Crystal; Case; Functional; Remark; Ideal coercive field from the steepest point of the switching energy profile, forward [MV/cm]; E_c,int from the path's maximum slope, backward direction [MV/cm]
wurtzite GaN with Sr on 8.33% of the cation sites and Hf on 8.33% of the cation sites; stress-free, one quasi-random Ga40Sr4Hf4N48 cell, uniform polarization reversal through the layered hexagonal structure; r2SCAN+rVV10; "this method missed its lab check; real films switch at far lower fields"; 34.6; 31.0
polar orthorhombic (Pca21) HfO₂ with Nd on 6.25% of the cation sites and compensating vacancies on 1.56% of the O sites; (001) film at -2% biaxial strain, one quasi-random Hf30Nd2O63 cell, uniform polarization reversal through the tetragonal structure; LDA; "the same calculation in r2SCAN+rVV10 missed its lab check; the tetragonal structure is distorted; real films switch at far lower fields"; 23.2; 13.6
polar orthorhombic (Pca21) ZrO₂ with Ga on 6.25% of the cation sites and compensating vacancies on 1.56% of the O sites; (001) film at -2% biaxial strain, one quasi-random Zr30Ga2O63 cell, uniform polarization reversal with the polar and spacer layers swapping roles; r2SCAN+rVV10; "this method missed its lab check; probably an upper bound; real films switch at far lower fields"; 8.4; 4.8
polar orthorhombic (Pca21) HfO₂ with La on 6.25% of the cation sites and compensating vacancies on 1.56% of the O sites; (001) film at 0% biaxial strain, one quasi-random Hf30La2O63 cell, uniform polarization reversal with oxygen crossing the cation planes, through Pbcm; LDA; "the same calculation in r2SCAN+rVV10 missed its lab check; real films switch at far lower fields"; 18.6; 18.3
polar orthorhombic (Pca21) Hf0.5Zr0.5O2 with Gd on 12.5% of the cation sites and compensating vacancies on 3.12% of the O sites; (111) film at 0% biaxial strain, one quasi-random Hf14Zr14Gd4O62 cell, uniform polarization reversal with oxygen crossing the cation planes, through Pbcm; r2SCAN+rVV10; "this method missed its lab check; real films switch at far lower fields"; 21.3; 30.7
polar orthorhombic (Pca21) Hf₀.₅Zr₀.₅O₂ with Mg on 6.25% of the cation sites and compensating vacancies on 3.12% of the O sites; (111) film at -2% biaxial strain, one quasi-random Hf15Zr15Mg2O62 cell, uniform polarization reversal with oxygen crossing the cation planes, through Pbcm; LDA; "the same calculation in r2SCAN+rVV10 missed its lab check; real films switch at far lower fields"; 22.4; 16.2
polar o-ZrO₂ with 12.5% of the cations replaced by Ce; (001) film at +2% biaxial strain, one quasi-random Zr28Ce4O64 cell, uniform polarization reversal with oxygen crossing the cation planes, through Pbcm; PBEsol; "the same calculation in r2SCAN+rVV10 missed its lab check; real films switch at far lower fields"; 13.1; 12.9
polar orthorhombic (Pca21) HfO₂ with Er on 6.25% of the cation sites and compensating vacancies on 1.56% of the O sites; (111) film at +2% biaxial strain, one quasi-random Hf30Er2O63 cell, uniform polarization reversal with oxygen crossing the cation planes, through Pbcm; r2SCAN; "the same calculation in r2SCAN+rVV10 missed its lab check; real films switch at far lower fields"; 20.5; 19.5